First-principles data

formula & symmetry & system & experiment & functional & result \\
\hline
ZrVSbO7 & P21/c & - & - & r2SCAN+rVV10 & calculated minimum vertical gap between the valence and conduction bands 3.41 eV \\
Fe4GeO8 & #186 & - & - & HSE & calculated minimum vertical gap between the valence and conduction bands 2.87 eV \\
MoN5Ta2 & #5 & - & - & r²SCAN & calculated minimum vertical gap between the valence and conduction bands 0.35 eV \\
AgInSe4Zn2 & #156 & - & - & r2SCAN+rVV10 & calculated minimum vertical gap between the valence and conduction bands 0.93 eV \\
Cs2Mn3S4 & #72 & - & - & HSE & calculated minimum vertical gap between the valence and conduction bands 3.59 eV \\
AlBeInN4Si & #7 & - & - & HSE & calculated minimum vertical gap between the valence and conduction bands 4.31 eV; density 4.73 g/cm3 \\
Be5C4Sc2 & #194 & - & - & HSE & calculated minimum vertical gap between the valence and conduction bands 2.39 eV \\
RaGeF6 & F-43m & - & - & HSE & calculated minimum vertical gap between the valence and conduction bands 8.76 eV \\
MoSe4 & #4 & - & - & r2SCAN+rVV10 & calculated minimum vertical gap between the valence and conduction bands 1.39 eV \\
Cu2Eu3Se4 & #166 & - & - & HSE & calculated minimum vertical gap between the valence and conduction bands 1.45 eV; density 6.65 g/cm3 \\
corundum-type O3Rh2 & - & non-spin-polarized & O3Rh2 (III, Pbca): band gap = 1.2 eV & r²SCAN & calculated minimum vertical gap between the valence and conduction bands 1.20 eV \\
ordered Mg0.75Zn0.25O & #139 & - & - & HSE & calculated minimum vertical gap between the valence and conduction bands 5.47 eV \\